Q: What does LAK on r2SCAN geometries give for an In atom (neighbours O at 2.05, 2.05, 2.16, 2.19, 2.20 and 2.56 Å; nearest metal Ga at 3.02 Å; 4.53 Å from the defect) at an O vacancy (charge +1; the missing O was bonded to 2 Ga; nearest metals Ga at 1.9 Å, Ga at 2.4 Å, Zn at 2.7 Å, Ga at 2.9 Å and Zn at 3.0 Å) in a-InGaZnO (In:Ga:Zn = 1:4:1) (remark: not checked against measurements; a learned potential made the glass; the isotropic part lacks core polarization; this form is never the stable one in HSE06)?
A: The isotropic hyperfine parameter a for In-115 is 90.0 MHz, the smallest-magnitude principal value of the ¹¹⁵In hyperfine tensor is 89.0 MHz, the A_mid(¹¹⁵In) (hyperfine principal value of intermediate magnitude) is 89.0 MHz and the ¹¹⁵In hyperfine coupling tensor principal component (largest in magnitude) is 92.0 MHz.